First-principles data

r2SCAN meta-GGA run on Sr2ZnAl3 [#8] finished: unit cell dimension a = 11.14 angstrom, unit-cell edge length b = 4.717 angstrom, lattice constant c = 7.866 angstrom
r2SCAN meta-GGA run on Zr2NiZn3 [P63/mmc], (10-10) surface, 8.8 Å film finished: theoretical bandgap = 0.00 eV
PET-OMat-S (machine-learned potential) run on NaN3 [R-3m], (10-10) surface, 8.4 Å film finished: γ_surf = 0.40 J/m^2
r2SCAN+D3(BJ)-ATM run on LiCa3SbO6 [R-3c], Na substituting for Ca, 1 in 12 finished: energy of substitution = 5.14 eV